First-principles data

Mo2ZrN3 (P4/nmm) by rev-vdW-DF2 (remark: doubtful: it includes the strain energy of another functional's geometry) → formation enthalpy -0.86 eV per atom
NbSi5C6 (P3m1) by vdW-DF3-opt1 → formation enthalpy -0.14 eV per atom
LiTiRhSn (F-43m) by LDA → formation enthalpy -0.74 eV per atom
MnNbRb2F6 (Fm-3m) by SCAN+rVV10 → formation enthalpy -2.84 eV per atom